Calculated properties

Sr2Co2P2N [C2/m, monoclinic] | r²SCAN | volume: 17.4 Å^3/atom